DFT results

## methylated amorphous SiO2 (a model of SiOCH), with 2.8 Si-CH3 and 1.4 OH per nm², reaction O-[C5H13O2Si]* + MoO2Cl2 → O-MoO2Cl* + [C5H13O2Si]Cl at a full inhibitor layer of trimethoxy(propyl)silane (bound by Si(nPr)(OMe)3 + H* → SiC5H13O2* + CH4O; 0.7 per nm²), 1.45 nm² cell
r2SCAN+rVV10 results
remark: one patch of a glass that a learned potential made; the slab may have a lower form
Bader partial charge on the reacting O atom in the transition-state structure: -1.58 e
Bader partial charge on the reacting Si atom in the transition-state structure: 3.12 e
Bader partial charge on the reacting Mo atom in the transition-state structure: 2.57 e
Bader partial charge on the reacting Cl atom in the transition-state structure: -0.68 e

## a-Al2O3 (7.2 OH/nm²), reaction O-H* + MoCp2H2 → O-MoH2(C5H5)* + CpH (MoCp2H2 = bis(cyclopentadienyl)dihydridomolybdenum) at a full inhibitor layer of (dimethylamino)trimethylsilane (bound by SiMe3(NMe2) + H* → SiC3H9* + C2H7N; 2.7 per nm²), less one molecule per cell,, 1.11 nm² supercell
r2SCAN+rVV10 results
remark: one patch of a glass that a learned potential made; the slab has a lower form
Bader partial charge on the reacting O atom in the transition-state structure: -1.32 e
Bader partial charge on the reacting H atom in the transition-state structure: 0.38 e
Bader partial charge on the reacting Mo atom in the transition-state structure: 1.57 e
Bader partial charge on the reacting C atom in the transition-state structure: -0.17 e

## a-TiO2 (OH coverage 4.1 nm⁻²) after Ru(dmbd)(CO)3(g) → Ru(dmbd)(CO)2(ads) + CO(g), reaction Ru(dmbd)(CO)2* + H2 → Ru(dmbd)(CO)2(H2) (which leaves the surface), 1.46 nm² supercell
r2SCAN+rVV10 results
remark: one patch of a glass that a learned potential made
Bader partial charge on the reacting O atom in the transition-state structure: -1.16 e
Bader partial charge on the reacting Ru atom in the transition-state structure: 0.85 e

## amorphous HfO2 with 6.7 OH per nm², reaction [C2H3O2]* + HfCp(NMe2)3 → NMe2* + [C2H3O2]Hf(C5H5)(NMe2)2* (HfCp(NMe2)3 = (cyclopentadienyl)tris(dimethylamido)hafnium) at a full inhibitor layer of acetic acid (bound by AcOH + OH* → C2H3O2* + H2O; 6.7 per nm²), less one molecule per cell,, 1.19 nm² cell
r2SCAN+rVV10 results
remark: one patch of a glass that a learned potential made
Bader partial charge on the reacting O atom in the transition-state structure: -1.32 e
Bader partial charge on the reacting N atom in the transition-state structure: -1.18 e

## bare Mo(110) facet, reaction MoO2Cl2 → MoOCl2* + O* (dissociative adsorption), 1.12 nm² surface cell
r2SCAN+rVV10 results
remark: other bonds change too
q_Bader of the reacting O atom at the TS: -1.10 e

## fluorinated monoclinic ZrO2(-111), with 18.0 F per nm², etch step HCl(g) → Cl (on 1 Zr) + H (on 1 O) (HCl splitting its H-Cl bond, starting over Zr and O), 1.33 nm² surface cell
r2SCAN+rVV10 results
remark: the saddle covers only a later part of the step; the surface is metastable, as it has a lower form; charges from the smooth valence density
q_Bader(reacting O) at the TS: -1.31 e
q_Bader(reacting Zr) at the TS: 2.77 e
q_Bader(reacting Cl) at the TS: -0.53 e
q_Bader(reacting H) at the TS: 0.55 e

## Cu2O(100) with 5.6 bridging OH per nm² (a model of copper's native oxide), reaction OH* + H2 → H* + H2O, 1.43 nm² cell
r2SCAN+rVV10 results
Bader partial charge on the reacting O atom in the transition-state structure: -1.18 e